Calculated properties

## CaPt2Zn3 [Cmcm]
DFT-r2SCAN results
occupation n_5d per Pt atom: 9.4
occupied Pt 5d band center relative to the Fermi level: -3.56 eV
occupation n_3d per Zn atom: 10
occupied Zn 3d band center relative to the Fermi level: -7.51 eV

## C4H12F10N2Th2 [P21/c]
r2SCAN+rVV10 results
occupation n_5f per Th atom: 0.5
Th 5f-band center vs. VBM (occupied states): -1.60 eV
occupation n_2p per C atom: 3.0
C 2p-band center vs. VBM (occupied states): -3.49 eV
occupation n_2p per F atom: 5.5
F 2p-band center vs. VBM (occupied states): -1.37 eV

## NaLi2PuCl8 [P-1]
r2SCAN+U results
occupation n_6d per Pu atom: 2.4
occupation n_5f per Pu atom: 4.8
Pu 5f-band center vs. VBM (occupied states): -2.43 eV
occupation n_3p per Cl atom: 5.4
Cl 3p-band center vs. VBM (occupied states): -1.67 eV

## CsThS3 [C2/m]
r2SCAN+rVV10 results
occupation n_5p per Cs atom: 6.0
Cs 5p-band center vs. VBM (occupied states): -8.31 eV
occupation n_6d per Th atom: 2.2
occupation n_5f per Th atom: 0.6
Th 5f-band center vs. VBM (occupied states): -1.60 eV
occupation n_3p per S atom: 4.6

## Ba3Ag2Si4 [C2/m]
DFT-r2SCAN results
occupation n_5p per Ba atom: 6.0
occupied Ba 5p band center relative to the Fermi level: -13.64 eV
occupation n_4d per Ag atom: 9.8
occupied Ag 4d band center relative to the Fermi level: -5.13 eV
occupation n_3p per Si atom: 3.5
occupied Si 3p band center relative to the Fermi level: -2.30 eV

## K3MnO3 [P21/c]
r2SCAN+U results
occupation n_3p per K atom: 5.9
K 3p-band center vs. VBM (occupied states): -13.44 eV
occupation n_3d per Mn atom: 5.0
Mn 3d-band center vs. VBM (occupied states): -3.08 eV
occupation n_2p per O atom: 5.2
O 2p-band center vs. VBM (occupied states): -2.15 eV

## Ti2AgGa3 [Imm2]
DFT-r2SCAN results
occupation n_4p per Ga atom: 2.5
occupied Ga 4p band center relative to the Fermi level: -3.80 eV

## MgReF6 [R-3]
DFT-r2SCAN results
occupation n_5d per Re atom: 4.3
Re 5d-band center vs. VBM (occupied states): -3.45 eV
occupation n_2p per F atom: 5.6
F 2p-band center vs. VBM (occupied states): -5.30 eV